Computed values

TaO2F (No. 123), uniaxial strain ∥ [001]: -2.4% / PBE / lowest optical phonon frequency at Γ (imaginary shown as negative): -130.1 cm⁻¹
galena (PbS) (Fm-3m), -1.2% uniaxial strain along [001] / revPBE (remark: doubtful: the differences between the cells may be largely numerical noise or rounding) / lowest optical phonon frequency at Γ (imaginary shown as negative): 62.38 cm⁻¹
anhydrite (CaSO4) (No. 63) / r2SCAN / lowest optical phonon frequency at Γ (imaginary shown as negative): 60.62 cm⁻¹
CrNbS2O10 (P4) / SevenNet-0 (machine-learned potential) / lowest optical phonon frequency at Γ (imaginary shown as negative): 81.99 cm⁻¹
BaSrF4 (No. 166) / optB88-vdW / lowest optical phonon frequency at Γ (imaginary shown as negative): 80.23 cm⁻¹
Sr2HfSnO6 (No. 12) / LDA / lowest optical phonon frequency at Γ (imaginary shown as negative): 73.49 cm⁻¹
ZnCdSc4O8 (No. 216) / MACE-MPA-0 (machine-learned potential) / lowest optical phonon frequency at Γ (imaginary shown as negative): 115.8 cm⁻¹
W2S3Se (No. 25) / PBE+D3(BJ) / lowest optical phonon frequency at Γ (imaginary shown as negative): 28.14 cm⁻¹